With HSE, we obtain for a substitutional C impurity at the O site (C(O)) in HfZrO4 (space group Pc, No. 7) (polar orthorhombic phase, Hf and Zr in alternate (001) planes, charge +3, spin 1/2, on the O site with 2 Hf and 2 Zr at a mean 2.19 Å, about C1 symmetry, nucleus: Hf with 7 O at 2.03 to 2.25 Å, 3.2 Å from the atom with the most spin) (remark: the isotropic part lacks core polarization) an isotropic hyperfine coupling constant of ¹⁷⁷Hf of 30.8 MHz and an axial part (A∥ − A_iso)/2 of the ¹⁷⁷Hf hyperfine tensor of 1.91 MHz. With r²SCAN on HSE06 geometries, we obtain for the N–H complex (N(i)–H(i)) in monoclinic HfO2 (space group P2_1/c, No. 14) (charge +1, spin 1/2, about C1 symmetry, nucleus: Hf with 7 O at 2.07 to 2.29 Å and 1 N at 2.69 Å, 2.69 Å from the atom with the most spin) (remark: this charge is never the stable one; the isotropic part lacks core polarization) an isotropic hyperfine coupling constant of ¹⁷⁷Hf of -6.15 MHz and an axial part (A∥ − A_iso)/2 of the ¹⁷⁷Hf hyperfine tensor of 0.29 MHz. Calculations on the vacancy–vacancy complex (V(Si)–V(O)) in hafnon (HfSiO4) (charge -3, spin 1/2, about Cs symmetry, nucleus: Hf with 7 O at 1.98 to 2.37 Å, 3.64 Å from the atom with the most spin) with HSE (remark: hardly checked against measurements for such a metal; the orbital term is left out, and may be large; the isotropic part lacks core polarization) yield an isotropic hyperfine coupling constant of ¹⁷⁷Hf of 96.0 MHz and an axial part (A∥ − A_iso)/2 of the ¹⁷⁷Hf hyperfine tensor of 7.38 MHz. With r²SCAN on HSE06 geometries, we obtain for Hf on Si's site next to a vacancy of O in alpha-quartz SiO2 (space group P3221) (charge -1, spin 1/2, about C1 symmetry, nucleus: Hf with 3 O at 1.96 to 1.97 Å and 1 Si at 2.62 Å, part of the defect and with the most spin) (remark: hardly checked against measurements for such a metal; a lower, rearranged state exists; the orbital term is left out, and may be large; the isotropic part lacks core polarization) an isotropic hyperfine coupling constant of ¹⁷⁷Hf of 52.0 MHz and an axial part (A∥ − A_iso)/2 of the ¹⁷⁷Hf hyperfine tensor of 18.1 MHz.